Computed values

Pca2₁ ZrO2 with 6.25% Lu on cation sites, compensated by vacancies on 1.56% of O sites, epitaxially strained to the (111) plane of the polar phase at -2% biaxial strain, in its own lowest-energy orientation, single Zr30Lu2O63 SQS
functional: r2SCAN+rVV10
effective coordination number of lutetium: 6.4
mean bond distance of Lu to its bonded neighbours: 2.203 Å
effective coordination number of zirconium: 6.7
mean bond distance of Zr to its bonded neighbours: 2.131 Å
effective coordination number of oxygen: 3.4
mean bond distance of O to its bonded neighbours: 2.133 Å